compound & space group & case & method & remark & largest shift of a host atom [Å] \\
\hline
Hg2SSe & I-42d & neutral Hg interstitial, 32-atom cell & DFT-r2SCAN & - & 1.585 \\
KNaTeBr6 & P312 & neutral Na interstitial, 27-atom cell & DFT-r2SCAN & - & 2.347 \\
phosphorus pentabromide & Pbcm & neutral interstitial O atom (O_i), supercell of 48 atoms & DFT-PBEsol & - & 0.387 \\
ZrTiGe2O8 & P2 & neutral missing O atom (v_O) (next to 1 Ge and 1 Ti), supercell of 24 atoms & DFT-r2SCAN & - & 0.281 \\
Sn4Ge2S3Te3 & Pm & neutral native S interstitial (S_i), supercell of 24 atoms & DFT-r2SCAN & - & 0.837 \\
CaCu2Sb2O4Se2 & I4/mmm & neutral Se interstitial, 44-atom cell & r2SCAN+D3(BJ) & - & 1.154 \\
InGa3Al2As6 & P1 & neutral native As interstitial (As_i), supercell of 24 atoms & DFT-r2SCAN & - & 0.981 \\
TaW3N4 & Pmm2 & neutral interstitial H atom (H_i), supercell of 32 atoms & DFT-r2SCAN & - & 0.207 \\
CaCoOS & Cmc2_1 & neutral interstitial H atom (H_i), supercell of 32 atoms & DFT-r2SCAN & - & 0.479 \\
BeY3CrS7 & P6_3 & neutral interstitial Cu atom (Cu_i), supercell of 24 atoms & DFT-r2SCAN & not the ground state & 0.604 \\
Mg6CrS8 & Fm-3m & neutral O interstitial, 30-atom cell & DFT-r2SCAN & - & 0.518 \\
SnGeO4 & C2/m & neutral Ge interstitial, 36-atom cell & DFT-HSE06 & - & 3.056 \\
Nb2MoAlC2 & P3m1 & neutral missing Nb atom (v_Nb) (site 4 of 4), supercell of 48 atoms & DFT-r2SCAN & doubtful: the cells may differ in a second way, such as a distortion that only some of them made, so their differences needn't come from the stated change & 0.132 \\
Au6Ag5Cu & Immm & neutral Au interstitial, 36-atom cell & DFT-r2SCAN & - & 2.673 \\
Al & Fm-3m & neutral O interstitial, 27-atom cell & DFT-r2SCAN & - & 0.128 \\
Rb5CoTeO2 & P4/mmm & neutral missing Rb atom (v_Rb) (13-fold site), supercell of 36 atoms & DFT-r2SCAN & - & 0.433 \\